{"formula": "SrLaSi₄", "sg": "No. 13", "xc": "DFT (PBEsol)", "remark": "doubtful: it includes the strain energy of another functional's geometry", "mixing enthalpy with respect to I41/amd SrSi₂ and I41/amd LaSi₂ [meV/atom]": 2.929}